Calculated properties

formula & case & functional & remark & intrinsic-atomic-orbital (IAO) charge of As (ground state) [e] \\
\hline
As-terminated GaAs(001) capped with Al₂O₃ & As atom (bonded to 2 Ga at 2.43 to 2.48 Å and 1 Al at 2.65 Å; 0.0 Å from the defect's centre; 0.5 Å into the GaAs from the interface) at an As dangling bond (backed by two Ga) (charge -1; 0.5 Å into the GaAs from the interface) in a stack & DFT-HSE06 & one small model of the interface & -0.34 \\